Simulation summary

## triclinic SnSi₆C₂Ge₅ (space group P1)
rev-vdW-DF2 results
electronic density of states near the Fermi level (within about 0.4 eV): 0.093 states/eV per atom

## PtPd4Cu3 (space group Pmma), neutral Pt-on-Cu antisite (site 1 of 3), 32-atom cell
HISS results
electronic density of states near the Fermi level (within about 0.4 eV): 0.442 states/eV per atom

## tetragonal Au₅Ag₂Cu (space group I4/mmm)
PET-OMAD-S (machine-learned potential) results
E_form: 0.0 eV atom⁻¹

## Cs2Te3 (space group Cmc21), (110) surface, 20.6 Å film
HSE06@PBE results
IP: 4.4 eV

## orthorhombic YbPd₃Pt₂ (space group Cmmm)
r2SCAN meta-GGA results
mass density: 13.79 g/cm³
average nearest-neighbor distance ⟨dNN⟩: 2.711 angstrom
cell parameter a: 5.278 angstrom
lattice constant b: 9.108 angstrom
lattice constant c: 4.421 angstrom
average nearest-neighbor distance around Pt (CN = 6): 2.650 angstrom

## orthorhombic VWMoGe₆ (space group Fmm2)
PET-OMat-S (machine-learned potential) results
remark: without LO-TO splitting
maximum zone-center phonon frequency (no LO-TO splitting): 255 cm⁻¹

## Mg2Y2Cu (space group Ibam), (010) surface, 13.5 Å film
HSE12 results
remark: doubtful: it includes the strain energy of another functional's geometry
surface formation energy: 1.1 J/m²

## D022 vanadium trialuminide (space group I4/mmm)
GGA-PBEsol results
average volume per atom: 14 Å3/atom

## (100)-oriented tetragonal NiAgCu₅ surface (space group I4mm), film 5.3 angstroms in thickness
GGA-PBEsol results
electronic density of states near the Fermi level (within about 0.2 eV): 0.613 states/eV per atom

## tetragonal Pt₂AgGa (space group P4/mmm), germanium replacing gallium (GeGa), substituted fraction x = 1/8
SOGGA results
remark: doubtful: it includes the strain energy of another functional's geometry
substitutional energy: 0.7 eV

## monoclinic Be₂Zn₃SSe₄ (space group Cm)
r2SCAN meta-GGA results
remark: doubtful
reciprocal of the direction-averaged inverse hole effective mass: 0.392 m₀

## orthorhombic Mg₂Cd₂S₃Te (space group Cmmm), neutral sulfur-site vacancy (VS) (next to 2 Cd and 4 Mg), vs. pure elements, 32 atoms/cell
GGA-PBEsol results
energy of formation: 2.6 eV

## Cu₂CrS₄, neutral copper antisite on the sulfur site (CuS) in a sheet, 28-atom simulation cell
GGA-PBEsol results
total magnetic moment per cell: 1 Bohr magnetons
highest spin moment of any atom: 0.500 Bohr magnetons

## monoclinic Mn₂SnS₆ (space group C2/m), freestanding sheet, 1L
v2-sregTM results
magnetization M: 0.7 μB per atom

## Sb₂SSeTe, neutral selenium antisite on the sulfur site (SeS) (site 2 of 2) in a sheet, vs. pure elements, 20 atoms/cell
r2SCAN meta-GGA results
remark: doubtful: it includes the strain energy of another functional's geometry
energy of formation: 0.0 eV

## orthorhombic Sc₃In₂GaN₆ (space group Amm2), neutral nitrogen-site vacancy (VN) (site 1 of 6), vs. pure elements, 24 atoms/cell
SevenNet-0+D3(BJ) (machine-learned potential) results
energy of formation: 2.9 eV

## La2PdZnO6 (space group R-3), neutral La vacancy, 30-atom cell, from the pure elements
GGA-PBEsol results
energy of formation: 11.9 eV

## Zr6CoSe2 (space group P31m), neutral Zr vacancy (14-fold site), 27-atom cell
r2SCAN meta-GGA results
electronic density of states near the Fermi level (within about 0.4 eV): 0.721 states/eV per atom

## (010)-oriented monoclinic InGa₄NAs₄ surface (space group Cm), film 5.9 angstroms in thickness
PET-OMAD-S (machine-learned potential) results
surface formation energy: 0.6 J/m²

## cubic BaFeO3 (space group Pm-3m), Al substituting for Fe, 1 in 7
HSE06 hybrid DFT results
remark: doubtful: it includes the strain energy of another functional's geometry
substitutional energy: -3.0 eV

## tetragonal DyCo₂Si₂ (space group I4/mmm)
EV93 results
electronic density of states near the Fermi level (within about 0.4 eV): 1.109 states/eV per atom
spin polarization near EF: -47.01 %
highest spin moment of any atom: 4.679 Bohr magnetons

## PdSnS (space group P213), (001) surface, 9.2 Å film
HSE06 hybrid DFT results
E_vac − E_CBM: 4.5 eV

## monoclinic Zr₃NiSi₃ (space group C2/m), germanium replacing silicon (GeSi) (next to 1 Ni, 1 Si and 7 Zr), 16.7% Ge doping
LDA (VWN) results
electronic density of states near the Fermi level (within about 0.4 eV): 0.510 states/eV per atom

## cubic Fe₇GaN₂ (space group Fm-3m), sulfur replacing nitrogen (SN), substituted fraction x = 1/8
r2SCAN meta-GGA results
remark: doubtful: it includes the strain energy of another functional's geometry
substitutional energy: 1.8 eV